DFT results

formula & system & functional & shortest bond from the adsorbed In to the surface's P [Å] & shortest bond from the adsorbed Cl to the surface's In [Å] \\
\hline
clean InP(001)-2×4 reconstruction with mixed dimers & reaction InCl(g) → InCl* (adsorption of a growth species), simulation box cross-sectional area: 2.77 nm2 & r²SCAN+rVV10 & 2.94 & 2.60 \\